Calculated properties

the gas-phase dissociative electron attachment e⁻ + GaCl3(SMe2) → GaCl2(SMe2) + Cl⁻ | r2SCAN-D4//ωB97X-D3(BJ) (remark: not checked against measurements) | thermochemical threshold E_th(0 K) 0.76 eV